[rev-vdW-DF2] the reaction CuO(acac)* → CuO* + acac* on Cu(111), acac: acetylacetonate (remark: an earlier saddle may be higher): Cu-C distance in the transition state (breaking bond) = 3.20 Å, magnitude of the transition state's imaginary frequency (rigid slab) = 44 cm-1, net Bader charge on the adsorbate in the transition state = -1.37 e, zero-point correction to the forward barrier = -0.05 eV